Computed values

formula; symmetry; theory; result
Cr₂NiRh₆ intermetallic; #12; r²SCAN; volume 13.3 Å3/atom
Ca₃Ni₃Zn₈ intermetallic; #71; r²SCAN; "N_3d(E_F) of Ca in states/(eV·Ca atom) 0.50; N_3d(E_F) of Ni in states/(eV·Ni atom) 0.53; N_3d(E_F) of Zn in states/(eV·Zn atom) 0.008"
YPdF6; P-1; r²SCAN; "K/G 1.17; longitudinal elastic wave velocity (v_l) 3.08 km s⁻¹; sound velocity v_T (shear mode) 1.95 km s⁻¹; mean sound velocity v_m 2.14 km s⁻¹; θ_D 260 K; theoretical minimum κ_L 0.64 W/mK"
LaAu₄Ge (lanthanum gold germanide); #63; r²SCAN; "lightness (L*) 80; CIELAB a* -1; b* 7; chroma in the CIE L*a*b* colour space 7"
Fe₇Ti₅O₁₈ (iron titanium oxide); #1; r²SCAN+U; "3d orbital population per Fe atom (occupied states) 6.0; Fe 3d-band center vs. VBM (occupied states) -4.48 eV; 3d orbital population per Ti atom (occupied states) 1.9; Ti 3d-band center vs. VBM (occupied states) -4.86 eV; 2p orbital population per O atom (occupied states) 5.1; O 2p-band center vs. VBM (occupied states) -4.31 eV"
Ca₂PdAu₆ intermetallic; #164; r²SCAN; "magnitude of the Pd quadrupole coupling constant 122 MHz; Pd NQR frequency ν_NQR (highest line) 36.5 MHz"
BaSrPd₄Ge₂ (barium strontium palladium germanide); #187; r²SCAN; "average Ba Bader charge 1.28 e; average Sr Bader charge 1.42 e; average Pd Bader charge -0.63 e; average Ge Bader charge -0.09 e"
V₆InSb (vanadium indium antimonide); #200; r²SCAN; DOS at E_F with SOC 0.17 per eV per atom
SrPdCuZn₂ intermetallic; #44; r²SCAN; "interband imaginary permittivity ε″ at 0.5 eV 48; interband imaginary permittivity ε″ at 0.75 eV 46; interband imaginary permittivity ε″ at 1 eV 31; interband imaginary permittivity ε″ at 1.25 eV 34; interband imaginary permittivity ε″ at 1.5 eV 19; interband imaginary permittivity ε″ at 2 eV 11"
Sr₆Mn₂RuO₁₂ (strontium manganese ruthenium oxide); #12; r²SCAN+U; heat of formation -2.66 eV per atom
Ag₄Au₈Sb (silver gold antimonide); #25; r²SCAN; heat of formation 0.01 eV per atom
Sr₂Rh₄Ga₃Sn intermetallic; #115; r²SCAN; "average Bader volume of Sr 18.0 Å³; average Bader volume of Rh 23.0 Å³; average Bader volume of Ga 16.3 Å³; average Bader volume of Sn 21.1 Å³"
Ba3YTi2O9; P-3m1; r²SCAN; volume 14.2 Å3/atom
RaMgSi (radium magnesium silicide); #129; r²SCAN; "intensity reflection coefficient at 450 nm 48 %; intensity reflection coefficient at 550 nm 50 %; intensity reflection coefficient at 633 nm 50 %; intensity reflection coefficient at 650 nm 50 %"
Y6C2PTe3; C2/m; r²SCAN; "interband imaginary permittivity ε″ at 3 eV 7.4; interband imaginary permittivity ε″ at 5 eV 9.9"
Y5Pt2In; I4/mcm; r²SCAN; theoretical band gap in the presence of spin-orbit coupling 0.00 eV
Ca₁₁Al₁₄O₃₂ (calcium aluminum oxide); #5; r²SCAN; "electron effective mass along a direction 17° from [001] 0.54 mₑ; electron effective mass along b 0.56 mₑ; electron effective mass at 17° from the normal to the bc plane 0.57 mₑ"
SrW2Si2C; P4/mmm; r²SCAN; average interband ε₂ between 800 and 2500 nm 20
LaNiCuZn intermetallic; #160; r²SCAN; "3d orbital population per Cu atom (occupied states) 9.7; band center ε_3d − E_F of occupied Cu states -3.46 eV; 3d orbital population per Zn atom (occupied states) 10; band center ε_3d − E_F of occupied Zn states -7.41 eV"
Ba₂RhZn₃Sn₄ intermetallic; #115; r²SCAN; ρλ figure of merit along the worst transport axis 46.2 ×10⁻¹⁶ Ω m²
NiPd3Sb8; R-3; r²SCAN; "plasma frequency ω_p 2.77 eV; root-mean-square Fermi velocity 4.68 ×10⁵ m/s; electrical resistivity times electron MFP 31.5 ×10⁻¹⁶ Ω m²; lowest free-carrier plasma energy 2.72 eV; maximum plasma energy ħω_p 2.80 eV; best-axis ρλ 30.9 ×10⁻¹⁶ Ω m²"
C₈H₈Cu₃Na₂O₁₆; #2; r²SCAN+rVV10; magnetization M 0.00 μ_B/atom
KBeInF₆ (potassium beryllium indium fluoride); #11; r²SCAN; "electron effective mass for density of states calculations 0.74 mₑ; N_c at 300 K 1.6e+19 cm^-3; energy separation to the next conduction band 2.11 eV; hole effective mass 11 mₑ; valence-band density-of-states effective mass 11 mₑ; N_v at 300 K 9.4e+20 cm^-3"
B₂NiO₆Si; #148; r²SCAN+U; on-site magnetic moment m_Ni 1.74 μ_B